First-principles data

When CrAsTe (space group Pca21) is calculated with r²SCAN, the vibrational Helmholtz free energy at 50 K is 31 meV atom⁻¹, the vibrational Helmholtz free energy at 100 K is 27 meV atom⁻¹, the vibrational Helmholtz free energy at 200 K is 9 meV atom⁻¹, the vibrational Helmholtz free energy at 298 K is -21 meV atom⁻¹, the vibrational Helmholtz free energy at 600 K is -154 meV atom⁻¹ and the vibrational Helmholtz free energy at 1000 K is -389 meV atom⁻¹.

When Ag3Ge5P6 (space group #217) is calculated with r²SCAN, the vibrational Helmholtz free energy at 50 K is 38 meV atom⁻¹, the vibrational Helmholtz free energy at 100 K is 34 meV atom⁻¹, the vibrational Helmholtz free energy at 200 K is 16 meV atom⁻¹, the vibrational Helmholtz free energy at 298 K is -12 meV atom⁻¹, the vibrational Helmholtz free energy at 600 K is -138 meV atom⁻¹ and the vibrational Helmholtz free energy at 1000 K is -365 meV atom⁻¹.

We ran r²SCAN on Ba3Co(CN)3 (space group #176) and found that its vibrational Helmholtz free energy at 50 K is 77 meV atom⁻¹, its vibrational Helmholtz free energy at 100 K is 73 meV atom⁻¹, its vibrational Helmholtz free energy at 200 K is 58 meV atom⁻¹, its vibrational Helmholtz free energy at 298 K is 35 meV atom⁻¹, its vibrational Helmholtz free energy at 600 K is -71 meV atom⁻¹ and its vibrational Helmholtz free energy at 1000 K is -265 meV atom⁻¹.

We ran r2SCAN+U on pyrochlore Tm2V2O7 and found that its vibrational Helmholtz free energy at 50 K is 62 meV atom⁻¹, its vibrational Helmholtz free energy at 100 K is 60 meV atom⁻¹, its vibrational Helmholtz free energy at 200 K is 49 meV atom⁻¹, its vibrational Helmholtz free energy at 298 K is 31 meV atom⁻¹, its vibrational Helmholtz free energy at 600 K is -63 meV atom⁻¹ and its vibrational Helmholtz free energy at 1000 K is -243 meV atom⁻¹.

When orthorhombic GeS (space group #62) is calculated with r2SCAN+rVV10, the vibrational Helmholtz free energy at 50 K is 33 meV atom⁻¹, the vibrational Helmholtz free energy at 100 K is 29 meV atom⁻¹, the vibrational Helmholtz free energy at 200 K is 11 meV atom⁻¹, the vibrational Helmholtz free energy at 298 K is -19 meV atom⁻¹, the vibrational Helmholtz free energy at 600 K is -150 meV atom⁻¹ and the vibrational Helmholtz free energy at 1000 K is -384 meV atom⁻¹.

When Ba2AgTaO6 (space group #225) is calculated with r²SCAN, the vibrational Helmholtz free energy at 50 K is 50 meV atom⁻¹, the vibrational Helmholtz free energy at 100 K is 47 meV atom⁻¹, the vibrational Helmholtz free energy at 200 K is 34 meV atom⁻¹, the vibrational Helmholtz free energy at 298 K is 11 meV atom⁻¹, the vibrational Helmholtz free energy at 600 K is -98 meV atom⁻¹ and the vibrational Helmholtz free energy at 1000 K is -300 meV atom⁻¹.

When Ag2Zn(CO3)2 (space group #148) is calculated with r²SCAN, the vibrational Helmholtz free energy at 50 K is 88 meV atom⁻¹, the vibrational Helmholtz free energy at 100 K is 85 meV atom⁻¹, the vibrational Helmholtz free energy at 200 K is 72 meV atom⁻¹, the vibrational Helmholtz free energy at 298 K is 52 meV atom⁻¹, the vibrational Helmholtz free energy at 600 K is -43 meV atom⁻¹ and the vibrational Helmholtz free energy at 1000 K is -220 meV atom⁻¹.

When ZrIr3B4 (space group P63/m) is calculated with r²SCAN, the vibrational Helmholtz free energy at 50 K is 61 meV atom⁻¹, the vibrational Helmholtz free energy at 100 K is 59 meV atom⁻¹, the vibrational Helmholtz free energy at 200 K is 47 meV atom⁻¹, the vibrational Helmholtz free energy at 298 K is 28 meV atom⁻¹, the vibrational Helmholtz free energy at 600 K is -67 meV atom⁻¹ and the vibrational Helmholtz free energy at 1000 K is -250 meV atom⁻¹.

When PrZr3F15 (space group #160) is calculated with r²SCAN, the vibrational Helmholtz free energy at 50 K is 50 meV atom⁻¹, the vibrational Helmholtz free energy at 100 K is 48 meV atom⁻¹, the vibrational Helmholtz free energy at 200 K is 34 meV atom⁻¹, the vibrational Helmholtz free energy at 298 K is 12 meV atom⁻¹, the vibrational Helmholtz free energy at 600 K is -95 meV atom⁻¹ and the vibrational Helmholtz free energy at 1000 K is -294 meV atom⁻¹.

We ran r²SCAN on ZnGa2O4 (space group #74) and found that its vibrational Helmholtz free energy at 50 K is 68 meV atom⁻¹, its vibrational Helmholtz free energy at 100 K is 67 meV atom⁻¹, its vibrational Helmholtz free energy at 200 K is 59 meV atom⁻¹, its vibrational Helmholtz free energy at 298 K is 44 meV atom⁻¹, its vibrational Helmholtz free energy at 600 K is -37 meV atom⁻¹ and its vibrational Helmholtz free energy at 1000 K is -200 meV atom⁻¹.

We ran r2SCAN+rVV10 on PbS (space group #186) and found that its vibrational Helmholtz free energy at 50 K is 19 meV atom⁻¹, its vibrational Helmholtz free energy at 100 K is 11 meV atom⁻¹, its vibrational Helmholtz free energy at 200 K is -19 meV atom⁻¹, its vibrational Helmholtz free energy at 298 K is -60 meV atom⁻¹, its vibrational Helmholtz free energy at 600 K is -232 meV atom⁻¹ and its vibrational Helmholtz free energy at 1000 K is -519 meV atom⁻¹.

We ran r2SCAN+rVV10 on K2TeS3 (space group #14) and found that its vibrational Helmholtz free energy at 50 K is 28 meV atom⁻¹, its vibrational Helmholtz free energy at 100 K is 23 meV atom⁻¹, its vibrational Helmholtz free energy at 200 K is 0.0 meV atom⁻¹, its vibrational Helmholtz free energy at 298 K is -34 meV atom⁻¹, its vibrational Helmholtz free energy at 600 K is -181 meV atom⁻¹ and its vibrational Helmholtz free energy at 1000 K is -436 meV atom⁻¹.

When MgSO4 (space group #62) is calculated with r²SCAN, the vibrational Helmholtz free energy at 50 K is 97 meV atom⁻¹, the vibrational Helmholtz free energy at 100 K is 96 meV atom⁻¹, the vibrational Helmholtz free energy at 200 K is 89 meV atom⁻¹, the vibrational Helmholtz free energy at 298 K is 76 meV atom⁻¹, the vibrational Helmholtz free energy at 600 K is 7 meV atom⁻¹ and the vibrational Helmholtz free energy at 1000 K is -135 meV atom⁻¹.

We ran r²SCAN on Na2Tl2B10O17 (space group #15) and found that its vibrational Helmholtz free energy at 50 K is 114 meV atom⁻¹, its vibrational Helmholtz free energy at 100 K is 112 meV atom⁻¹, its vibrational Helmholtz free energy at 200 K is 103 meV atom⁻¹, its vibrational Helmholtz free energy at 298 K is 89 meV atom⁻¹, its vibrational Helmholtz free energy at 600 K is 19 meV atom⁻¹ and its vibrational Helmholtz free energy at 1000 K is -121 meV atom⁻¹.

When Cs6PbS4 (space group P63mc) is calculated with r2SCAN+rVV10, the vibrational Helmholtz free energy at 50 K is 14 meV atom⁻¹, the vibrational Helmholtz free energy at 100 K is 3 meV atom⁻¹, the vibrational Helmholtz free energy at 200 K is -33 meV atom⁻¹, the vibrational Helmholtz free energy at 298 K is -80 meV atom⁻¹, the vibrational Helmholtz free energy at 600 K is -271 meV atom⁻¹ and the vibrational Helmholtz free energy at 1000 K is -584 meV atom⁻¹.

When BaY2Si3O10 (space group #11) is calculated with r²SCAN, the vibrational Helmholtz free energy at 50 K is 82 meV atom⁻¹, the vibrational Helmholtz free energy at 100 K is 80 meV atom⁻¹, the vibrational Helmholtz free energy at 200 K is 72 meV atom⁻¹, the vibrational Helmholtz free energy at 298 K is 56 meV atom⁻¹, the vibrational Helmholtz free energy at 600 K is -24 meV atom⁻¹ and the vibrational Helmholtz free energy at 1000 K is -182 meV atom⁻¹.

We ran r²SCAN on CaIrO3 (space group Cmcm) and found that its vibrational Helmholtz free energy at 50 K is 65 meV atom⁻¹, its vibrational Helmholtz free energy at 100 K is 64 meV atom⁻¹, its vibrational Helmholtz free energy at 200 K is 56 meV atom⁻¹, its vibrational Helmholtz free energy at 298 K is 41 meV atom⁻¹, its vibrational Helmholtz free energy at 600 K is -43 meV atom⁻¹ and its vibrational Helmholtz free energy at 1000 K is -209 meV atom⁻¹.

We ran r2SCAN+rVV10 on C2H5CdN3O5S (space group P-1) and found that its vibrational Helmholtz free energy at 50 K is 170 meV atom⁻¹, its vibrational Helmholtz free energy at 100 K is 168 meV atom⁻¹, its vibrational Helmholtz free energy at 200 K is 160 meV atom⁻¹, its vibrational Helmholtz free energy at 298 K is 148 meV atom⁻¹, its vibrational Helmholtz free energy at 600 K is 85 meV atom⁻¹ and its vibrational Helmholtz free energy at 1000 K is -39 meV atom⁻¹.

We ran r2SCAN+U on TbCrTeO6 (space group #163) and found that its vibrational Helmholtz free energy at 50 K is 73 meV atom⁻¹, its vibrational Helmholtz free energy at 100 K is 72 meV atom⁻¹, its vibrational Helmholtz free energy at 200 K is 64 meV atom⁻¹, its vibrational Helmholtz free energy at 298 K is 49 meV atom⁻¹, its vibrational Helmholtz free energy at 600 K is -30 meV atom⁻¹ and its vibrational Helmholtz free energy at 1000 K is -189 meV atom⁻¹.

We ran r²SCAN on Be2PN3 (space group #36) and found that its vibrational Helmholtz free energy at 50 K is 122 meV atom⁻¹, its vibrational Helmholtz free energy at 100 K is 122 meV atom⁻¹, its vibrational Helmholtz free energy at 200 K is 120 meV atom⁻¹, its vibrational Helmholtz free energy at 298 K is 115 meV atom⁻¹, its vibrational Helmholtz free energy at 600 K is 76 meV atom⁻¹ and its vibrational Helmholtz free energy at 1000 K is -24 meV atom⁻¹.

We ran r²SCAN on Ti2CN (space group #166) and found that its vibrational Helmholtz free energy at 50 K is 79 meV atom⁻¹, its vibrational Helmholtz free energy at 100 K is 78 meV atom⁻¹, its vibrational Helmholtz free energy at 200 K is 73 meV atom⁻¹, its vibrational Helmholtz free energy at 298 K is 63 meV atom⁻¹, its vibrational Helmholtz free energy at 600 K is -4 meV atom⁻¹ and its vibrational Helmholtz free energy at 1000 K is -147 meV atom⁻¹.

When monoclinic InPO4·2H2O is calculated with r²SCAN, the vibrational Helmholtz free energy at 50 K is 161 meV atom⁻¹, the vibrational Helmholtz free energy at 100 K is 159 meV atom⁻¹, the vibrational Helmholtz free energy at 200 K is 153 meV atom⁻¹, the vibrational Helmholtz free energy at 298 K is 141 meV atom⁻¹, the vibrational Helmholtz free energy at 600 K is 79 meV atom⁻¹ and the vibrational Helmholtz free energy at 1000 K is -47 meV atom⁻¹.

When Bi3NF6 (space group #57) is calculated with r²SCAN, the vibrational Helmholtz free energy at 50 K is 39 meV atom⁻¹, the vibrational Helmholtz free energy at 100 K is 35 meV atom⁻¹, the vibrational Helmholtz free energy at 200 K is 17 meV atom⁻¹, the vibrational Helmholtz free energy at 298 K is -11 meV atom⁻¹, the vibrational Helmholtz free energy at 600 K is -138 meV atom⁻¹ and the vibrational Helmholtz free energy at 1000 K is -364 meV atom⁻¹.

We ran r²SCAN on Na2Y2O(BO3)2 (space group #14) and found that its vibrational Helmholtz free energy at 50 K is 83 meV atom⁻¹, its vibrational Helmholtz free energy at 100 K is 82 meV atom⁻¹, its vibrational Helmholtz free energy at 200 K is 73 meV atom⁻¹, its vibrational Helmholtz free energy at 298 K is 57 meV atom⁻¹, its vibrational Helmholtz free energy at 600 K is -24 meV atom⁻¹ and its vibrational Helmholtz free energy at 1000 K is -184 meV atom⁻¹.